DFT results

Al1 Co1 La2 O6 in R-3, #148, (11-20) slab, 8.0 Å slab | r2SCAN+rVV10 | γ<sub>surf</sub>: 1.83 J/m²
Br1 Ca2 Fe1 O3 in P4/nmm, #129, two-dimensional crystal, layer count 1 | rVV10 (remark: not the ground state) | work function: 5.14 eV
ordered Sn<sub>0.5</sub>Ge<sub>0.5</sub>S<sub>0.25</sub>Se<sub>1.75</sub> in Pm, #6, B<sub>Ge</sub> (next to 2 S and 4 Se), site fraction 1/4 | rVV10 (remark: doubtful: the result may have an error that comes from the set-up or the analysis) | average distance from the dopant site to its 6 nearest neighbors: 2.532 angstrom
ordered Y<sub>2</sub>AgIn<sub>0.5</sub>Ga<sub>0.5</sub> in R-3m, #166, neutral V<sub>Y</sub> (14-fold site), calculated in a cell of 32 atoms | r2SCAN | density of states within about 0.4 eV of the Fermi energy: 0.579 states/eV per atom
BaSrGeO4 in P21/m, neutral O interstitial, 28-atom cell, from the pure elements | r2SCAN+rVV10 | defect formation energy: 0.71 eV
Au2 Pt1 in I4/mmm, #139, neutral Pt<sub>Au</sub>, 27-atom cell, Pt-rich growth conditions | PET-MAD-S 1.6 (machine-learned potential) | defect formation energy: 0.19 eV
Sc2TiAs3 in I4/mmm, (110) surface, 10.6 Å film | HSE06 | calculated energy gap: 0.00 eV
YScCS in P63mc, (11-20) surface, 3.5 Å film | HSE06 | mean NN distance: 2.236 angstrom | vertical distance between the film's topmost and bottommost nuclei: 2.212 angstrom | minimum atomic pair distance r<sub>min</sub>: 2.071 angstrom
S6 Se2 Ta3 W1 in Imm2, #44, neutral Se<sub>S</sub> (next to 2 Ta and 1 W), 24 atoms per supercell, pure elements as reference | rVV10 | defect formation energy: 0.63 eV
ZrCoNiZn in F-43m, neutral Ni-on-Co antisite, 32-atom cell, from the pure elements | PBEsol (remark: doubtful) | defect formation energy: -0.41 eV
platinum in Fm-3m, #225 | rev-vdW-DF2 | density of states within about 0.4 eV of the Fermi energy: 1.540 states/eV per atom
Ge1 Ni1 Si1 Zr2 in C2/m, #12 | r2SCAN | θ<sub>D</sub> from the mean sound velocity: 423.3 K
Mo1 Ta3 W3 in Cm, #8, neutral V<sub>Mo</sub>, calculated in a cell of 28 atoms | r2SCAN | density of states within about 0.4 eV of the Fermi energy: 0.717 states/eV per atom
Co2Pt2NiAl in P4mm, (110) surface, 5.7 Å film | LDA | net magnetization: 0.64 Bohr magnetons per atom
SiGe4C3 in I-42m | r2SCAN | crystal density: 5.229 g/cm³ | mean NN distance: 2.051 angstrom | a-axis lattice constant: 4.842 angstrom | c: 9.609 angstrom | mean bond length at the Si site for 3-fold coordination: 2.279 angstrom | mean bond length at the Ge site for 3-fold coordination: 2.036 angstrom
ordered K<sub>0.5</sub>Na<sub>0.5</sub>TlO in Cm, #8, Pb<sub>Tl</sub> (site 1 of 2), site fraction 1/12 | r2SCAN+rVV10 | ΔE<sub>sub</sub>: 0.41 eV